Computed values

CsMg4SbAs2 (P4/mmm)
functional: hybrid DFT (HSE06)
calculated VBM–CBM gap: 1.5 eV

Nb$_{2}$FeCaN$_{4}$ (Cmcm)
functional: DFT (r2SCAN)
largest sphere-integrated spin magnetic moment: 2.22 Bohr magnetons